First-principles data

## Co at the Σ7 (21-30)[0001] symmetric tilt grain boundary in hcp Ru, substituting for Ru, 1.64 solute atoms per nm²
DFT-r2SCAN results
minimum Co-Ru internuclear distance: 2.34 Å
q_Bader(Co solute): 0.18 e
dilation normal to the GB plane relative to the clean GB: -0.07 Å